{"formula": "unsupported (001) nanosheet comprising 6 cationic layers of m-ZrO₂ (P21/c)", "case": "with 4 H2O taken up on each face per 27 Å² cell", "xc": "r²SCAN+rVV10", "remark": "not checked against measurements", "effective CN in cation plane 1, numbered from the surface inward and averaged over both faces": 6.6, "effective CN in cation plane 2, numbered from the surface inward and averaged over both faces": 6.7, "effective CN in cation plane 3, numbered from the surface inward and averaged over both faces": 6.7}
{"formula": "O vacancy near the interface of Al₂O₃ on cation-terminated In₀.₅Ga₀.₅As(001)", "case": "0.0 Å into the amorphous Al2O3 from interface 2, the lower cation-terminated (001) face of In0.5Ga0.5As against Al2O3, at a site bonded to 1 Al + 1 Ga + 1 In, Fermi level at the VBM of In0.5Ga0.5As, against O2 molecules", "xc": "HISS", "remark": "one site in one model; not converged with the cell's size; not checked against measurements", "E^f (q = 0) [eV]": 3.43}
{"formula": "methyl-terminated OSG (SiCOH) with Me/Si ≈ 0.33 (Si₃₀C₁₀O₅₅H₃₀ cell)", "case": "one H2O molecule, at one cell's lowest site, centred 2.59 Å from the nearest atom of the undisturbed glass, closest contact H to O 2.01 Å, at rest", "xc": "r²SCAN+rVV10", "remark": "the glass is a bond-switching model", "guest harm. vib. freq. (7th highest, glass fixed) [1/cm]": 130, "guest harm. vib. freq. (8th highest, glass fixed) [1/cm]": 110, "guest harm. vib. freq. (9th highest, glass fixed) [1/cm]": 50}
{"formula": "unsupported 8-cation-layer (110) slab cleaved from ferroelectric o-HfO₂ (Pca21)", "case": "polar axis c, with 1 H2O taken up on each face per 36 Å² cell", "xc": "r²SCAN on r²SCAN+rVV10 geometries", "remark": "not checked against measurements; sensitive to the arrangement of H", "absolute difference in E_vac between the top and bottom surfaces [eV]": 0.00}
{"formula": "the reaction HN(CH3)2* → N(CH3)2* + H* on Si-terminated tetragonal MoSi2(112)", "xc": "harmonic transition-state theory on optB88-vdW//rev-vdW-DF2", "remark": "the same calculation in rev-vdW-DF2 missed its lab check on barriers", "log10 of the forward rate constant in s⁻¹ at 200 °C": 4.5, "log10 of the forward rate constant in s⁻¹ at 300 °C": 6.0, "log10 of the forward rate constant in s⁻¹ at 400 °C": 7.0, "300 °C reverse rate constant per site at unit coverages, log10(k/s⁻¹)": 0.2, "log10 of the fraction of gas-phase collisions with the surface that lead to reaction at 300 °C": -0.1}
{"formula": "TiN(100) (clean surface)", "case": "reaction Ru(EtCp)(dmpd) → Ru(dmpd)* + EtCp* (Ru(EtCp)(dmpd) = (2,4-dimethylpentadienyl)(ethylcyclopentadienyl)ruthenium), 1.16 nm² cell, gas at 10 Pa", "xc": "transition-state theory on rev-vdW-DF2//r²SCAN+rVV10", "remark": "this method missed its lab check on sticking probabilities; a higher saddle may lie on the way; a lower path may exist; crowded by its periodic images; with estimated vibrations", "lg(k/s⁻¹) for the reaction starting from the adsorbed state, 250 °C": -1.2}
{"formula": "(100) surface of β-ZrF₄ with one ZrF₄ unit added", "case": "reaction Zr(py)* + 4 F* → ZrF4(py)(g) (py = pyridine) at the added Zr atom (originally bonded to 6 F), 1.54 nm² cell", "xc": "RPBE//r²SCAN+rVV10", "remark": "not checked against measurements", "energy to desorb the etch product [eV]": 0.20}
{"formula": "Ir(111), with a quarter layer of O in fcc hollows (2×2)", "case": "surface Ir atom (bonded to 9 Ir, and to Cl of the adsorbate; 1.2 Å below the adsorbate-free surface's top heavy atom) beside reacted AlMeCl2 (split into AlCl2 (on Ir and O) and CH3 (on O)), coverage 0.98 per nm²", "xc": "PBEsol ΔSCF on r²SCAN+rVV10 geometries", "remark": "its lab check passed, but had no case like this; other products may be lower", "Ir 4f7/2 XPS peak position on a Fermi-referenced binding-energy scale calibrated with one measured line [eV]": 60.46, "ΔE_B(Ir 4f7/2) relative to the substrate line [eV]": -0.35}
{"formula": "clean Ru(0001) vs. hydroxylated m-ZrO₂(1̄11) with 4.5 bridging OH/nm²", "case": "initial uptake of (ethylcyclopentadienyl)(pyrrolyl)ruthenium with no inhibitor, precursor at 10 Pa", "xc": "transition-state theory on rev-vdW-DF2//r²SCAN+rVV10 (no better than guessing on published processes)", "remark": "this method missed its lab check on sticking probabilities; first steps on ideal surfaces, not a film's selectivity; this approach missed its lab check on selectivity; uptake on Ru(0001) may be too high; uptake on ZrO2 is rough", "log10(R_Ru(0001)/R_ZrO₂) for uptake at 250 °C": 6.4, "log10(R_Ru(0001)/R_ZrO₂) for uptake at 350 °C": 6.1}
{"formula": "CH₃CHNHCH₃ on Ni/Si-terminated NiSi(111)", "xc": "optB88-vdW//rev-vdW-DF2", "remark": "the same calculation in rev-vdW-DF2 missed its lab check", "formation energy referenced to gas-phase CH₄, NH₃ and H₂ [eV]": 1.09}
{"formula": "cyclo[CH2CH2CH2CHCH] adsorbed on Si-terminated TaSi2(10-12)", "xc": "r²SCAN+rVV10//rev-vdW-DF2", "remark": "the same calculation in rev-vdW-DF2 missed its lab check", "surface binding energy of the adsorbate, E_b (negative if bound) [eV]": -1.24, "reaction energy of formation from gaseous CH₄ and gaseous H₂ [eV]": 4.19}
{"formula": "a-InGaZnO (In:Ga:Zn = 1:3:6)", "case": "Ga atom (bonded to 4 O; 3.62 Å from the defect) at an O vacancy holding one H (charge +1; as H on metal; the missing O was bonded to 2 Ga and 2 Zn; nearest metals Ga at 1.8 Å, Ga at 2.3 Å, Zn at 2.3 Å, Zn at 2.5 Å and Zn at 3.2 Å)", "xc": "LAK on r²SCAN geometries", "remark": "such values missed their lab check; a learned potential made the glass", "⁷¹Ga quadrupolar coupling constant C_Q [MHz]": -15.5}
{"formula": "a-Si₃N₄ slab terminated by NH₂ (4.3 nm⁻²) and NH (4.3 nm⁻²)", "case": "H2 adsorbed on a full inhibitor layer of 1,2,4-triazole (bound by triazole + NH2* → C2H2N3* + NH3; 3.4 per nm²), 1.16 nm² cell", "xc": "rev-vdW-DF2//r²SCAN+rVV10", "remark": "r2SCAN+rVV10 missed its lab check on layers' densities and losses; one patch of a glass that a learned potential made; the slab has a lower form", "molecular adsorption energy, E(surface + molecule) − E(surface) − E(molecule) [eV]": -0.10}
{"formula": "amorphous form of InGaZnO₄", "case": "O atom (bonded to 2 In and 1 Ga; 2.67 Å from the defect) at interstitial H (charge -1; as a hydroxyl; nearest metals Zn at 2.6 Å, Zn at 2.7 Å, In at 2.7 Å, Ga at 3.1 Å and Ga at 3.3 Å)", "xc": "r2SCAN", "remark": "such values missed their lab check; a learned potential made the glass; metals trap two of the electrons, and in HSE06 such forms are almost never as stable as charge +1; includes a lasting rearrangement of the glass", "oxygen-17 quadrupolar coupling C_Q [MHz]": 5.35, "asymmetry parameter of the nuclear quadrupole interaction": 0.38}
{"formula": "H scission step BHOC(CF₃)(CHC(CF₃)(O))* → BOC(CF₃)(CHC(CF₃)(O))* + H* on the (111) facet of Cu", "xc": "harmonic transition-state theory on r²SCAN+rVV10//rev-vdW-DF2", "remark": "the same calculation in rev-vdW-DF2 missed its lab check on barriers", "log10 of the forward rate constant in s⁻¹ at 200 °C": 6.2, "log10 of the forward rate constant in s⁻¹ at 300 °C": 7.6, "log10 of the forward rate constant in s⁻¹ at 400 °C": 8.6, "300 °C reverse rate constant per site at unit coverages, log10(k/s⁻¹)": 9.6}
{"formula": "gaseous Al(NCO)2", "case": "name: bis(isocyanato)aluminium", "xc": "ωB97X-D3(BJ)", "net atomic charge of aluminum in the Hirshfeld scheme [e]": 0.58, "Hirshfeld charge on each isocyanato ligand [e]": -0.29, "net Hirshfeld spin population at the Al site": 0.83, "Hirshfeld spin population on each isocyanato ligand": 0.09}
{"formula": "SiCl₂F adsorbed on the TiSi₂ (131) facet terminated by silicon and titanium (C54 structure, a axis shortest, c axis longest)", "xc": "rev-vdW-DF2", "remark": "some starts fell apart, so it may be short-lived", "net adsorbate charge (Bader partitioning of the electron density) [e]": -0.81, "adsorption-induced work function shift Δφ for a surface area of 1.11 nm² per adsorbate [eV]": 0.56, "harmonic ν_max of the adsorbate [1/cm]": 821}
{"formula": "the gas-phase addition RuO4 + NH3 → RuO3(NH2)(OH)", "xc": "ωB97X-D3(BJ)", "remark": "a species has a lower, rearranged form", "Hirshfeld charge on Ru in the product [e]": 1.01}
{"formula": "zinc-blende GaP", "sg": "F-43m", "case": "W on Ga's site, charge +1, 2 unpaired electrons, no free-carrier scattering, 1e20 defects/cm³, 300 K, relaxation-time approximation", "xc": "PBEsol (partly with r²SCAN force constants) + T-matrix and Boltzmann transport", "remark": "the same calculation in r2SCAN missed its lab check on dopants that give free carriers; the defect's scattering is probably a little low; leaves out scattering by the defect's spin or reorientation; from a small supercell, whose images affect the defect strongly", "cut-off frequency below which phonon modes account for 50% of the lattice heat conduction [THz]": 1.3, "phonon mean free path ℓ at which the normalised accumulated κ is 50% [nm]": 500}
{"formula": "amorphous Ta₂O₅ film surface with an areal OH density of 4.7/nm²", "case": "reaction O-H* + HfCl4 → O-HfCl3* + HCl at a full inhibitor layer of acetic acid (bound by AcOH + OH* → C2H3O2* + H2O; 3.9 per nm²), less one molecule per cell,, 1.27 nm² cell", "xc": "ωB97M-V//r²SCAN+rVV10", "remark": "not checked against measurements; one patch of a glass that a learned potential made; other bonds change too; the slab has a lower form", "E(adsorbed products) − E(separated reactants) [eV]": -1.96, "net reaction energy with reactants and products at infinite separation [eV]": -1.53}
{"formula": "amorphous In-Ga-Zn oxide (In:Ga:Zn = 1:4:1)", "case": "Zn atom (bonded to 5 O at 1.95 to 2.33 Å), defect-free, quenched sample 2", "xc": "r2SCAN", "remark": "such values missed their lab check; a learned potential made the glass", "nuclear quadrupole coupling constant C_Q of ⁶⁷Zn [MHz]": -15.4, "asymmetry parameter of the nuclear quadrupole interaction": 0.62}
{"formula": "amorphous Ga2O3", "case": "O atom (bonded to 3 Ga; 3.33 Å from the defect) at interstitial H (charge -1; as a hydroxyl; nearest metals Ga at 2.6 Å, Ga at 2.6 Å, Ga at 2.8 Å, Ga at 2.8 Å and Ga at 2.9 Å)", "xc": "HSE06 on r²SCAN geometries", "remark": "such values missed their lab check; a learned potential made the glass; metals trap two of the electrons, and in HSE06 such forms are almost never as stable as charge +1", "oxygen-17 quadrupolar coupling C_Q [MHz]": 5.39}
{"formula": "gas-phase silylation Al(CH3CH(CH3)O)(CH3)2 + Si2H6 → Al(SiH3)(CH3)2 + SiH3OCH(CH3)2", "xc": "PW6B95-D3(BJ)//ωB97X-D3(BJ)", "remark": "not checked against measurements", "ΔH_rxn at 298 K [kJ/mol]": 55.1}
{"formula": "gaseous Si(SiMe3)F3⁺", "case": "doublet, cation of: trifluoro(trimethylsilyl)silane", "xc": "ωB97X-D3(BJ)", "zero point energy (ZPE) [eV]": 3.272}
{"formula": "near-interface H interstitial in the m-HfO₂(001)/a-SiO₂ stack", "case": "4.4 Å into the amorphous SiO2 from interface 2, bonded to 1 O at charge +1, bonded to 1 Si at charge -1", "xc": "HSE06", "remark": "one site in one model; a metastable level; its depth differs with its charge; this method missed its lab check; includes rebonding", "mass-weighted distortion ΔQ (+1/0) [amu^½ Å]": 3.1}
{"formula": "electron-induced loss of a singly charged sulfur cation from gas-phase MoS₃ leaving neutral MoS₂ and 2 free electrons", "xc": "PBE0-D3(BJ)//ωB97X-D3(BJ)", "remark": "not checked against measurements", "thermodynamic threshold (T = 0 K) [eV]": 14.54}
{"formula": "Cl substituting for Ni at the Σ5 (310)[001] symmetric tilt grain boundary in CsCl-type NiAl", "case": "1.29 solute atoms per nm²", "xc": "PBEsol", "remark": "not checked against measurements", "segregation energy at the most favourable site relative to the corresponding bulk NiAl site, negative if bound [eV]": -1.73}
{"formula": "self-trapped holes (a peroxide at charge +2) in amorphous In-Ga-Zn oxide (In:Ga:Zn = 1:1:2)", "case": "on atoms within a few Å of an O site at the top of the valence band, originally bonded to Zn at 1.95 Å, Zn at 2.02 Å, In at 2.12 Å, In at 2.35 Å", "xc": "HSE06 (relaxed in HSE06)", "remark": "a learned potential made the glass; not checked against measurements, and a related check on crystals missed; one site in one model", "(+2/0) CTL below the CBM [eV]": 1.98, "(+2/+1) CTL below the CBM [eV]": 1.38, "(+1/0) CTL below the CBM [eV]": 2.58, "(+2/0) CTL above the VBM [eV]": 0.67, "(+2/+1) CTL above the VBM [eV]": 1.28, "(+1/0) CTL above the VBM [eV]": 0.07}
{"formula": "bare (110) face of tungsten", "case": "reaction [C5H7O2]* + HfCpCl3 → Cl* + [C5H7O2]Hf(C5H5)Cl2* (HfCpCl3 = trichloro(cyclopentadienyl)hafnium) at a full inhibitor layer of acetylacetone (enol) (bound by Hacac → C5H7O2* + ½ H2; 2.7 per nm²), 1.48 nm² cell", "xc": "rev-vdW-DF2//r²SCAN+rVV10", "remark": "not checked against measurements; from a constrained structure, not a true saddle", "transition-state energy relative to the separated reactants [eV]": 1.44, "reaction barrier from the adsorbed state [eV]": 1.92}
{"formula": "SnO(001) capped with amorphous Al₂O₃", "case": "O atom (bonded to 3 Al at 1.75 to 1.86 Å; 0.8 Å into the amorphous Al2O3 from the interface) in a stack", "xc": "PBEsol ΔSCF on HSE06+D3(BJ) geometries", "remark": "atoms' shifts narrowly missed their lab check; one small model of the interface; includes this model's interface dipole", "O 1s BE shift (reference: mean peak position inside the SnO) [eV]": 1.36, "O 1s core-level shift in the initial-state approximation, referenced to the mean line inside the SnO [eV]": -0.20, "final-state part of the O 1s CLS (vs. SnO interior mean) [eV]": 1.56}
{"formula": "CsCl-type RuAl(110) with 7.9 N/nm² at its interface with another CsCl-type RuAl(110)", "case": "listed from the bottom up, close-packed rows parallel", "xc": "r2SCAN", "remark": "this method missed its lab check; an idealized interface; it has moments that may be an artifact; a lower structure may exist", "work of separation for the easiest cleavage plane [J m-2]": 3.06}
{"formula": "180° polarization domain wall on (112̄0) in wurtzite-structure Ga₀.₈₁₇Sc₀.₁₈₃N", "case": "the armchair inversion boundary, one random arrangement of 240 sites", "xc": "PBEsol on r²SCAN+rVV10 geometries", "remark": "not checked against measurements", "domain wall energy density [mJ/m²]": 290, "average activation energy per unit wall area for moving a flat domain wall by one step [mJ/m²]": 238}